First-principles data

stannous oxide, 2D sheet by r²SCAN (remark: doubtful) → hole conductivity effective mass (directional harmonic mean) 4.741 m_0
AgMg2GaSe4 [Pmn21], +3.6% biaxial strain in the (010) plane, other dimensions held by r²SCAN → hole conductivity effective mass (directional harmonic mean) 0.582 m_0, elastic strain energy 23.02 meV atom⁻¹, avg. in-plane stress (+ = tension) 3.759 GPa
MgHgZn3S5 [R3m] by PW91 → hole conductivity effective mass (directional harmonic mean) 0.471 m_0, shear modulus (VRH average) 22.42 GPa, Young's modulus (Voigt–Reuss–Hill average) 60.04 GPa, C11 91.14 GPa, C12 49.69 GPa
cubic LAO, +2.4% biaxial strain in the (001) plane, other dimensions held by PW91 (remark: doubtful) → hole conductivity effective mass (directional harmonic mean) 0.927 m_0